[harmonic phonons in HSE06 (as a correction to r2SCAN's)] SrLa2O4 (space group Fd-3m): HSE06 mean phonon frequency ⟨ω⟩ = 242 1/cm, ZPE (HSE06) = 45.0 meV per atom, wavenumber of the softest cell-doubling phonon with the HSE06 hybrid functional (negative when imaginary) = 53 1/cm, upper limit of the phonon spectrum calculated with HSE06 = 503 1/cm, per-axis RMS thermal displacement of Sr atoms at 0 K from HSE06 = 0.0411 angstrom, average force constant of strontium (HSE06) = 101 N/m
[harmonic phonons in HSE06 (as a correction to r2SCAN's)] AlVO4 (space group Cmcm, no. 63): HSE06 mean phonon frequency ⟨ω⟩ = 465 1/cm, ZPE (HSE06) = 86.5 meV per atom, wavenumber of the softest cell-doubling phonon with the HSE06 hybrid functional (negative when imaginary) = 114 1/cm, upper limit of the phonon spectrum calculated with HSE06 = 1090 1/cm, per-axis RMS thermal displacement of V atoms at 0 K from HSE06 = 0.0352 angstrom, average force constant of vanadium (HSE06) = 854 N/m